DFT results

formula  space group  theory  lowest ω_opt(Γ) (< 0 if imaginary) [1/cm]
ZrAuCd2  P4/mmm, #123  PET-OMat-S (machine-learned potential)  58.76